## fluorine-terminated silicon (110) with one Si-F bond per top-layer atom, etch step (*Si)SiF3 + HF(g) → *SiH + SiF4(g) (HF breaking the last Si-Si back bond; once the site has reacted with 2 F2), supercell cross-section 1.25 nm²
r²SCAN+rVV10 results
Si-F distance at the transition state (a bond that the reaction forms): 1.90 Å
Si-H distance at the transition state (a bond that the reaction forms): 1.95 Å
F-H distance at the transition state (a bond that the reaction breaks): 1.06 Å
Si-Si distance at the transition state (a bond that the reaction breaks): 2.64 Å
lower bound on the transition state's imaginary frequency: 523 cm-1

## α-cristobalite SiO2(101) with 4.9 F per nm², etch step (*O)SiF3 + CH3F(g) → *OCH3 + SiF4(g) (CH3F breaking the last Si-O back bond; once the site has reacted with 2 HF), 1.63 nm² cell
r²SCAN+rVV10 results
Si-F distance at the transition state (a bond that the reaction forms): 1.65 Å
O-C distance at the transition state (a bond that the reaction forms): 2.36 Å
F-C distance at the transition state (a bond that the reaction breaks): 2.13 Å
Si-O distance at the transition state (a bond that the reaction breaks): 1.82 Å
lower bound on the transition state's imaginary frequency: 398 cm-1